[SevenNet-0 (machine-learned potential)] Be2 Ge4 Mg1 N8 Zn1 (No. 6): average volume per atom = 10.6 A^3/atom
[r²SCAN] magnesium telluride (MgTe) (No. 136): formation enthalpy = -1.03 eV atom⁻¹ [experimental value: MgTe (wurtzite (B4), P63mc): formation enthalpy = -208 kJ/mol (298 K)]
[PET-MAD-S 1.6 (machine-learned potential)] TaMo2RuGe8 (Pm), neutral Ge vacancy (site 4 of 8), 24-atom cell, from the pure elements: formation energy = 2.37 eV
[N12] Al1 Mn2 Pd9 (No. 123): DOS near EF (about ±0.4 eV) = 0.857 states/eV per atom, spin polarization around the Fermi energy = 5.04 %, maximum atom-resolved spin moment = 3.708 μB
[HSE] Ag1 Ge1 In1 O4 (No. 82): calculated bandgap energy = 2.22 eV
[GGA-PBEsol] Ti2C (I41/amd), Ge substituting for C, 1 in 8: DOS near EF (about ±0.4 eV) = 0.617 states/eV per atom
[HSE] Bi1 Te1 U1 (No. 129) (remark: doubtful: it includes the strain energy of another functional's geometry): formation enthalpy = -1.02 eV atom⁻¹
[HISS] V3Ag2 (I4/mmm), (110) surface, 8.5 Å film: calculated bandgap energy = 0.00 eV
[DFT-LDA] Mg1 O2 Sn1 (No. 39), point defect V_O^{0} (5-fold site), 32-atom cell, from the pure elements (remark: doubtful: it includes the strain energy of another functional's geometry): formation energy = 6.04 eV
[optB86b-vdW] C4 Nb1 Ta4 Ti3 (No. 156): DOS near EF (about ±0.4 eV) = 0.679 states/eV per atom
[PET-OMat-S (machine-learned potential)] chromium monosilicide (CrSi) (No. 129), point defect V_Si^{0}, 32-atom cell, Cr-rich: formation energy = 1.51 eV
[r²SCAN+D3(BJ)-ATM+SOC] Ge3 In1 Ir4 Sr2 (No. 21), point defect As_Ge (4-fold site), 1 in 9: DOS near EF (about ±0.4 eV) = 0.434 states/eV per atom
[HSE] As1 Cl1 Nb1 O5 Rb1 (No. 129): calculated widest gap in the density of states around EF = 4.918 eV, calculated gap between the highest occupied and lowest unoccupied levels = 4.918 eV
[r²SCAN+D3(BJ)-ATM] sodalite-type tetracalcium trialuminate, point defect H_O (3-fold site), 1 in 26 (remark: doubtful): cell spin magnetic moment = 0.111 μB, maximum atom-resolved spin moment = 0.001 μB
[rVV10] Hf3 Mn1 Sc3 Se1 Te1 (No. 174): DOS near EF (about ±0.4 eV) = 1.002 states/eV per atom, spin polarization around the Fermi energy = -0.60 %, Γ-point frequency of the computational cell's topmost phonon branch = 231.6 cm⁻¹, maximum atom-resolved spin moment = 0.758 μB, magneto-crystalline anisotropy energy per atom (positive values indicate an easy axis) = -0.029 meV/atom, E_MCA/V (easy axis positive) = -0.225 MJ/m³
[DD-RSH-CAM] chalcopyrite CuBS2, point defect Ge_Cu, 1 in 8 (remark: doubtful): cell spin magnetic moment = 0.500 μB, maximum atom-resolved spin moment = 0.109 μB
[r²SCAN] AgAlS2 (P3m1), Sb substituting for Al, 1 in 9: ΔE_sub = 3.08 eV
[MS-PBEl] Au2 Bi1 Sn1(11-20) surface (No. 187), 8.9 Å film: calculated bandgap energy = 0.00 eV
[DFT-LDA] As1 Rh1 Sr1(001) surface (No. 198), 6.5 Å film: work function Φ = 3.51 eV
[r²SCAN] Ge1 Ti1 Zr1 (No. 139), point defect Hf_Ti, 1 in 10: DOS near EF (about ±0.4 eV) = 0.905 states/eV per atom
[HSE] CaIrO3-type magnesium metagermanate(110) surface, 8.1 Å film: ionization potential = 7.07 eV
[HSE] Al5 Cu7 Zr1 (No. 8), point defect Zr_Al^{0} (next to 5 Al, 8 Cu and 1 Zr), 26-atom cell, from the pure elements (remark: doubtful: it includes the strain energy of another functional's geometry): formation energy = 1.06 eV
[r²SCAN+SOC] RhSn (P63/mmc), (11-20) surface, 7.8 Å film: DOS near EF (about ±0.2 eV) = 0.369 states/eV per atom
[GGA-PBEsol] Mn1 Si2 V1 Y1 (No. 119), point defect Mn_V^{0}, 25-atom cell (remark: doubtful): DOS near EF (about ±0.4 eV) = 0.624 states/eV per atom, spin polarization around the Fermi energy = 2.00 %, cell spin magnetic moment = 7.483 μB, maximum atom-resolved spin moment = 2.083 μB